At the r2SCAN meta-GGA level, an O atom (bonded to 1 In and 2 Ga; to 2 In and 2 Ga without the defect; 3.96 Å from the defect) at interstitial H (charge -1; as H on metal; nearest metals Zn at 1.7 Å, Ga at 1.8 Å, Zn at 2.2 Å, Ga at 2.9 Å and Ga at 3.1 Å) in InGaZnO$_4$ (amorphous, low density, 5.53 g/cm³) (remark: such values missed their lab check; a learned potential made the glass; usually not the lowest form at this charge) shows an electric quadrupole coupling constant C_Q of the O-17 nucleus of 4.58 MHz and an asymmetry parameter η of the electric field gradient tensor of 0.43.